Calculated properties

* CH$_3$ adlayer on the Ir(111) surface, surface cell area 1.03 nm²: optB88-vdW//rev-vdW-DF2 (remark: at best metastable in rev-vdW-DF2; a forced packing, past saturation) mean adsorption energy (per adsorbate, negative for favorable adsorption) at a surface density of 13.6 nm⁻² -0.86 eV
* reaction 2 Ni(tmeda)Cl2(g) + SiH4(g) → Ni2Si(s) + 2 tmeda(g) + 4 HCl(g), tmeda: tetramethylethylenediamine: RPBE//rev-vdW-DF2 (remark: this method missed its lab check, putting depositions too far uphill) ΔE$_{rxn}$ (electronic) -0.91 eV, reaction free energy at 200 °C with each gas at 1 bar -3.44 eV, reaction free energy at 300 °C with each gas at 1 bar -3.91 eV, reaction free energy at 400 °C with each gas at 1 bar -4.38 eV
* rutile SnO$_2$, titanium replacing tin, q = +1, S = 1/2, approximately C_2v symmetry: PBEsol on HSE06 geometries total spin-up minus spin-down population of the O atoms 1.05 electrons, total spin-up minus spin-down population of the Sn atoms -0.03 electrons, total spin-up minus spin-down population of the Ti atoms -0.02 electrons
* monolayer h-BN, etch step ClF3(g) → ClF2 (near the surface, with no covalent bond to it) + F (on 1 B), where the ClF2 is held as an anion (ClF3 breaking its Cl-F bond), 1.35 nm² surface cell: r2SCAN+rVV10 ΔE$_{ZPE}$, adsorbed reactant to TS -0.06 eV, ΔZPE (separated reactants → TS) -0.05 eV, zero-point energy correction to the adsorption energy prior to reaction 0.01 eV, ΔZPE_rxn (separated reactants → product) -0.07 eV
* H_i defect in amorphous In-Zn oxide, cation ratio In:Zn = 1:1, structure 1, 162 atoms per cell, E$_F$ = E$_C$, μ = ½E(H$_2$): HISS (remark: a learned potential made the glass; the activation energy is too high, to judge by measurements) formation energy of the most stable site plus percolation barrier for migration, charge +1 0.36 eV
* interstitial oxygen in the asymmetric Σ17 (1 $\bar{5}$ 5)/($\bar{7}$ $\bar{1}$ 1) boundary with 61.9° misorientation in fluorite-structured CoSi$_2$, MLIP stability rank 11/77 (rank 1 most stable), solute coverage 0.99 atoms/nm²: RPBE (remark: not checked against measurements; may depend on the cell's size) ΔE$_{seg}$ relative to the lowest-energy bulk site in CoSi$_2$ (negative values favor segregation) -0.54 eV
* ferroelectric orthorhombic HfO$_2$, aluminum replacing hafnium paired with a missing oxygen atom, minimum-energy configuration at every charge state: HSE06 (remark: the supercell may bias an open shell's anisotropy; not checked against measurements) CTL (0/-1) referenced to the valence band edge, cell volume changed hydrostatically by -1.5% 4.445 eV, CTL (0/-1) referenced to the valence band edge, cell volume changed hydrostatically by +1.5% 4.408 eV, defect level E(0/-1) − E$_v$, (001) biaxial strain of -2% 4.393 eV, defect level E(0/-1) − E$_v$, (001) biaxial strain of +2% 4.425 eV, CTL (0/-1) referenced to the valence band edge at -1% strain, uniaxial loading along [100] 4.408 eV, CTL (0/-1) referenced to the valence band edge at +1% strain, uniaxial loading along [100] 4.441 eV
* GaS monolayer, free-standing, with one top-side S point vacancy and one Li atom, adatom binding site reached from the lower side: r2SCAN+rVV10 electrons lost by Li according to Bader charge analysis 0.92 e, Li magnetic moment (Hirshfeld) 0.00 μB, total spin magnetic moment 1 μB, minimum Li–S distance 2.43 angstrom